DFT results

Formula; Symmetry; Theory; Remark; Result
PbSnRb₄As₄; I222; PBEsol; -; "directionally averaged hole effective mass (harmonic mean) 1.071 m_e; G_VRH 6.45 GPa; Young's modulus (Voigt–Reuss–Hill average) 17.32 GPa; ω_max(Γ) of the simulation cell 211.8 cm⁻¹; energy of mixing ΔE_mix (reference states: Rb₂SnAs₂ and Rb₂PbAs₂, both in space group Ibam) 0.880 meV/atom; Poisson's ratio (Hill) 0.343"
AlW₈B₃; P422; LAK; doubtful: it includes the strain energy of another functional's geometry; energy of mixing ΔE_mix (reference states: W₂B and W₂Al, both in space group I4/mcm) 44.63 meV/atom
WTa₄; I4/m; LDA; -; volume per atom 16.8 Å3/atom
CuAgTi; I4mm; BEEF-vdW; -; "density of states within about 0.2 eV of the Fermi energy 0.574 states/eV per atom; average Fermi velocity 2.790 10⁵ m/s; spin polarisation in the vicinity of the Fermi level 18.40 %; largest local magnetic moment (spin contribution) 0.402 Bohr magnetons"